DFT results

r2SCAN+rVV10 run on Ta_3 cluster on uncovered β-Si3N4(0001), lowest form found, unreacted with the surface (remark: this method missed its lab check; the intact adatom is only metastable; rests on an intact structure that is metastable against reacting with the surface; the surface is metastable, as it has a lower form) finished: binding energy per atom against isolated adatoms (positive if bound) = -0.67 eV
TASK on r2SCAN geometries run on Sb-doped GaN (P63mc, 2.78% of N sites substituted, 1.2×10²¹ cm⁻³), periodic array of neutral dopants, at the undoped r2SCAN lattice, no spin-orbit coupling (remark: not checked against measurements) finished: shift of the valence band edge on doping (aligned at the host's cores) = -0.158 eV, spectral weight kept by the valence band edge = 76 %, share of the valence band edge on Sb = 1.7 %, shift of the conduction band edge on doping (aligned at the host's cores) = 0.024 eV, spectral weight kept by the conduction band edge = 92 %, share of the conduction band edge on Sb = 0.9 %
HSE run on rutile GeO2, interstitial Br (Br_i) diffusion, path: the lowest for long-range travel, charge -1 (remark: not checked against measurements) finished: migration barrier = 1.02 eV
PBEsol ΔSCF on r2SCAN+rVV10 geometries run on pristine monoclinic HfO2(-111), C atom (bonded to 3 H and Al, and to Hf of the surface) of intact adsorbed AlMe3, coverage 0.76 per nm² (remark: not checked against measurements) finished: core-level C 1s binding-energy shift (relative to C bonded to 3 H and Al in gaseous AlMe3) = -0.84 eV